Simulation summary

Mg4Mn2As2Te3 (R-3m) was studied in r2SCAN+rVV10, where its largest atomic moment equals 4.02 μB, its magnetisation equals 0.00 T and its lead of parallel spins over the best other order equals -323 meV per magnetic atom.

Within r2SCAN meta-GGA, tetragonal Pb₅Cd₄Mg₃ (P4/mmm) is found to have a density of 8.51 g/cm³, a cohesive energy of 1.99 eV/atom and a states at Fermi level of 0.40 per eV per atom.

cubic AuCu₄Sc (F4̄3m) was studied in r2SCAN meta-GGA, where its shear modulus equals 53 GPa and its Young's modulus equals 141 GPa.

monoclinic Fe₂Sc₂C₃ (C2/m) was studied in r2SCAN meta-GGA, where its magnetic moment equals 0.00 μB/atom.

Experimentally, Li3P (P63/mmc) has a density of 1.43 g/cm³ (hexagonal). hexagonal Li3P (P63/mmc) was studied in r2SCAN+rVV10, where its density equals 1.48 g/cm³, its energy above competing phases equals -111 meV/atom and its cohesive energy equals 2.89 eV/atom.

Within r2SCAN meta-GGA, monoclinic stannane (C2/c) is found to have a magnetic moment of 0.00 μB/atom.

Within r2SCAN meta-GGA, tetragonal NiMn₄SiP₄ (I4̄2m) is found to have a magnetic moment of 0.00 μB/atom.

NpOF2 (P63/mmc) was studied in r2SCAN+rVV10, where its largest atomic moment equals 2.62 μB, its magnetisation equals 0.00 T and its lead of parallel spins over the best other order equals -15 meV per magnetic atom.